Calculated properties

RPBE on r²SCAN geometries run on tetragonal niobium trialuminide in I4/mmm, Pt_Nb center (remark: not checked against measurements) finished: solution energy (against bulk Pt and bulk Nb) = 0.31 eV
harmonic transition-state theory on optB88-vdW//rev-vdW-DF2 run on the reaction Al(N(CH3)2)3* + Ni(tmeda)Cl2* → Al(N(CH3)2)3Cl* + Ni(tmeda)Cl* on Al-terminated NiAl(100), tmeda: tetramethylethylenediamine (remark: the same calculation in rev-vdW-DF2 missed its lab check on barriers; a much lower path may exist) finished: log10 of the forward rate constant in s⁻¹ (200 °C, per site at unit coverages) = -8.8, log10 of the forward rate constant in s⁻¹ (300 °C, per site at unit coverages) = -4.8, log10 of the forward rate constant in s⁻¹ (400 °C, per site at unit coverages) = -2.0, log10 of the backward rate constant in s⁻¹ (300 °C, per site at unit coverages) = -3.1